Simulation summary

1. diamond cubic Si (Fd-3m), interstitial Ni atom complexed with an As substitutional, net spin 0 μB at charge +1 and 1 μB at charge 0: HSE06 (remark: the pair isn't bound at some charges; depends on the cell's size) (+/0) thermodynamic transition level above the valence band edge 1.11 eV, (+/0) thermodynamic transition level below the conduction band edge 0.03 eV
2. MgZn7Se8 (F-43m), In on Mg's site, an ordered alloy: HSE06 + a hydrogenic model with r2SCAN's band mass (remark: the host's gap may be too narrow; this method missed its lab check) (+/0) thermodynamic transition level above the valence band edge 2.47 eV, (+/0) thermodynamic transition level below the conduction band edge 0.02 eV
3. orthorhombic CN4Si2 (Aea2), La replacing C: DD-RSH-CAM (remark: less sure for a partly filled d or f shell; this method missed its lab check) (3+/+) thermodynamic transition level above the valence band edge 2.34 eV, (3+/+) thermodynamic transition level below the conduction band edge 5.12 eV, (+/0) thermodynamic transition level above the valence band edge 3.00 eV, (+/0) thermodynamic transition level below the conduction band edge 4.46 eV, (0/-) thermodynamic transition level above the valence band edge 3.68 eV, (0/-) thermodynamic transition level below the conduction band edge 3.77 eV
4. hexagonal CdSe, interstitial Ag atom: DD-RSH-CAM + a hydrogenic model with r2SCAN's band mass (remark: a lower state may be missing; spin-orbit coupling matters here, and is left out; less sure for a partly filled d or f shell; this method missed its lab check) (+/0) thermodynamic transition level above the valence band edge 2.09 eV, (+/0) thermodynamic transition level below the conduction band edge 0.02 eV